Calculations on Sc6Zr2O in C2/m with r²SCAN yield a mass density of 4.05 g/cm3, an energy relative to competing phases of 59 meV/atom, a crystal binding energy relative to isolated atoms of 4.93 eV atom⁻¹ and an electronic density of states at the Fermi level N(E$_{F}$) of 1.09 per eV per atom.